- 2H-molybdenum diselenide, Ta(Mo), +3.6% (0001) epitaxial strain, dopant fraction 1/8: rev-vdW-DF2 calculated largest gap near E_F 0.408 eV, calculated HOMO-LUMO gap 0.000 eV; vs lab value: undoped MoSe2 (2H, P63/mmc): band gap = 1.1 eV (bulk, indirect)
- (0 1 0) In₃PAs₂ surface in Imm2, d_slab = 6.4 Å: PW91 (remark: doubtful: it includes the strain energy of another functional's geometry) surface energy γ 0.53 J/m2
- LiMg2Pt in Fm-3m, (110) surface, 4.5 Å film: r2SCAN electronic density of states near the Fermi level (within about 0.2 eV) 0.512 states/eV per atom
- BiSbScFeO₆ in R3: SevenNet-0 (machine-learned potential) θ_D from elastic constants 302.8 K
- (0 1 0) ordered NbAs₀.₅P₀.₅ surface in Imm2, d_slab = 6.8 Å: PW91 (remark: doubtful: it includes the strain energy of another functional's geometry) surface energy γ 2.36 J/m2
- Hf₃TiC₂N₂ in R3m, N(C) (q = 0) (next to 3 Hf and 3 Ti), 32 atoms/cell: r2SCAN average outward movement of the atoms coordinating the defect site 0.014 angstrom, greatest distance moved by any host atom 0.033 angstrom
- In2GaN2As in P3m1, (11-20) surface, 7.2 Å film: PBE+D3(BJ) electron affinity (EA) 4.34 eV
- CoAl, (110) film, about 10 Å thick, with Hf for the outermost Al: PBE calculated bandgap 0.00 eV
- MoWReS₅Se, freestanding sheet: LDA calculated bandgap 0.00 eV
- WMoS3Se in Cm: PBE+D3(BJ) unit-cell parameter a 25.20 angstrom, b lattice parameter 3.183 angstrom, cell length c 5.509 angstrom, interaxial angle β in the conventional cell 102.5 °
- ordered Sn₀.₅Si₀.₅O₂ in P2₁, F(O) (site 1 of 4), 12.5% F doping: PBEsol unit-cell parameter a 5.499 angstrom, b lattice parameter 4.225 angstrom, cell length c 8.455 angstrom, ⟨d⟩ from the doped site to its 2 NNs 1.781 angstrom, change in average atomic volume 11.32 %
- (0 1 0) ordered Ga₀.₂₅Al₀.₇₅As surface in Cm, d_slab = 9.9 Å: r2SCAN (remark: doubtful: it includes the strain energy of another functional's geometry) surface energy γ 0.75 J/m2
- Ga3PAsSb in Imm2, (010) surface, 8.1 Å film: PBEsol avg. NN distance r_NN 2.429 angstrom, film thickness (nucleus to nucleus) 6.765 angstrom, shortest nearest-neighbor distance 2.324 angstrom
- lanthanum copper oxysulfide (LaCuOS) in P-6m2, (11-20) face, d_slab = 8.0 Å: PBE+U+D3 ionization energy 3.68 eV
- niobium diselenide (NbSe₂) in P6₃/mmc: PBE (remark: doubtful: it includes the strain energy of another functional's geometry) enthalpy of formation -0.83 eV per atom
- Cu3TaSeS3 in R3m: r2SCAN enthalpy of formation -0.71 eV per atom